At the r²SCAN-D4//ωB97X-D3(BJ) level, the gas-phase dissociative ionization e⁻ + Al(iPr)Cl → Al(iPr)⁺ + Cl + 2 e⁻ (remark: not checked against measurements) shows a thermochemical threshold energy at 0 K of 11.01 eV.
At the B2GP-PLYP-D3(BJ)//ωB97X-D3(BJ) level, the gas-phase dissociative electron attachment e⁻ + AlCl2(OPh) → AlCl(OPh)⁻ + Cl (remark: not checked against measurements) shows a thermochemical threshold energy at 0 K of 2.76 eV.